Computed values

In3Ga2Al3As8 [Cm] / hybrid DFT (HSE06) / calculated max. energy gap near EF 1.010 eV / calculated energy gap between occupied and unoccupied states 1.010 eV
ZrTa2SiC4 [P3m1] / HISS+SOC / calculated VBM–CBM gap 0.0 eV
PtAg3 [I4/mmm] / HSE12s+SOC / density of electronic states g(E) within roughly 0.2 eV on either side of the Fermi level 0.233 states/eV per atom / average electron speed at the Fermi level 11.24 10⁵ m/s
Li2H8AsPC2O6 [P2_1] / DFT (PBEsol) / calculated VBM–CBM gap 5.0 eV